## NiV2In3Se6 in P-62m
MACE-MPA-0 (machine-learned potential) results
remark: doubtful: the cell and its end members may not have kept one structure
ΔH_mix relative to InVSe2 (P-6m2) and InNiSe2 (P-6m2): 20.14 meV per atom